DFT results

* a Ge dangling bond (backed by three Ge) with B in place of the Ge near the interface of GeO2 on Ge(001), 0.8 Å into the Ge from interface 1: hybrid DFT (HSE06) (remark: one site in one model; one charge is only metastable; this method missed its lab check) Fermi energy relative to the Ge VBM at which charge states -1 and -2 are equally stable 0.99 eV
* near-interface H interstitial in SiO2/Ge(001), 0.4 Å into the amorphous SiO2 from interface 2, bonded to 1 O at charge +1, bonded to 1 O at charge -1: TASK (remark: one site in one model; a metastable level in HSE06; the H stays a proton, with its electrons on the stack's own atoms; the same calculation in HSE06 missed its lab check) Fermi energy relative to the Ge VBM at which charge states +1 and 0 are equally stable 0.73 eV
* near-interface O interstitial in HfO2/Ge(001), 0.5 Å into the Ge from interface 1, the upper (001) face of Ge against HfO2, bonded to 2 Ge at charge +2, bonded to 1 Ge + 1 Hf at charge -2: hybrid DFT (HSE06) (remark: one site in one model; a metastable level; the defect moves or rebonds away from this site; its depth differs with its charge; this method missed its lab check) Fermi energy relative to the Ge VBM at which charge states -1 and -2 are equally stable 0.26 eV, (-1/-2) charge transition level below the CBM of Ge 0.41 eV, trap energy E_T − E_V for the -1/-2 transition, with respect to the a-HfO2 valence band 2.14 eV, depth of the (-1/-2) defect level below the conduction band edge of amorphous HfO2 3.42 eV